[HSE] La2YRh4Sb3 in No. 115, neutral point defect Rh_i, 30-site supercell, all Δμ = 0 relative to the elemental phases (remark: doubtful: it includes the strain energy of another functional's geometry): formation energy E_f = -0.81 eV
[r2SCAN+D3(BJ)] W3VS4Se4 in No. 156, neutral point defect Vac_Se (site 3 of 4), 36-site supercell, all Δμ = 0 relative to the elemental phases: formation energy E_f = 2.92 eV